Computed values

In experiments on BN (phase not stated) at ambient pressure, the density is 2.25 g/cm³ (ceramic, 0 to 5% porosity). In experiments on BN (α-BN, graphite type, P-6m2) at ambient pressure, a = 2.504, c = 6.674 Å. Calculations on hexagonal BN [P-6m2] (under 1 GPa) with rev-vdW-DF2 yield an a of 2.508 Å, a c lattice constant of 6.324 Å, a density ρ of 2.392 g cm⁻³, a mean NN distance of 1.448 Å, a smallest first-neighbour distance of boron of 1.448 Å and a largest B–ligand distance in the first coordination shell of 1.448 Å.
With DFT-PBEsol, we obtain for trigonal ordered Si0.5Ge0.5 [P3m1] an a of 3.914 Å, a c lattice constant of 12.92 Å, a density ρ of 3.903 g cm⁻³, a mean NN distance of 2.394 Å and a shortest Si nearest-neighbor distance of 2.370 Å.
Calculations on ScCu2InO4 [C2/m] (-1.5% biaxial strain in the (010) plane) with DFT-PBEsol yield an a of 11.46 Å, a lattice parameter b of 3.295 Å, a c lattice constant of 5.567 Å, a density ρ of 5.620 g cm⁻³, a mean NN distance of 1.892 Å and a smallest first-neighbour distance of indium of 2.160 Å.
Measurements on InPS4 (tetragonal, I-4) at ambient pressure find a = 5.623 Å and a density of 3.177 g/cm³ (calculated from X-ray cell). With DFT-PBE, we obtain for tetragonal InPS4 [I-4] (under 3 GPa) an a of 5.527 Å, a c lattice constant of 9.021 Å, a density ρ of 3.302 g cm⁻³, a mean NN distance of 2.123 Å, a smallest first-neighbour distance of phosphorus of 2.049 Å and a largest P–ligand distance in the first coordination shell of 2.049 Å.
With DFT-PBEsol, we obtain for orthorhombic MgVPBr [Pmm2] an a of 3.979 Å, a lattice parameter b of 4.325 Å, a c lattice constant of 5.641 Å, a density ρ of 3.184 g cm⁻³ and a mean NN distance of 2.424 Å.
In experiments on BaFCl (phase not stated), the density is 4.51 g/cm³ (291 K, tetragonal). With DFT (LDA), we obtain for cubic BaFCl [F-43m] an a of 6.740 Å, a density ρ of 4.161 g cm⁻³ and a mean NN distance of 2.918 Å.
With DFT-PBE, we obtain for trigonal ordered Sc0.5In0.5N [P-3m1] (+2.4% uniaxial strain parallel to [0001]) an a of 3.254 Å, a c lattice constant of 16.31 Å, a density ρ of 6.253 g cm⁻³, a mean NN distance of 2.309 Å, a smallest first-neighbour distance of nitrogen of 2.270 Å and a largest N–ligand distance in the first coordination shell of 2.354 Å.
With DFT-PBEsol, we obtain for orthorhombic La2Ru6InSi3 [Pmm2] (-3% uniaxial strain parallel to [001]) an a of 3.764 Å, a lattice parameter b of 5.632 Å, a c lattice constant of 9.725 Å, a density ρ of 8.727 g cm⁻³, a mean NN distance of 2.569 Å and a smallest first-neighbour distance of lanthanum of 3.079 Å.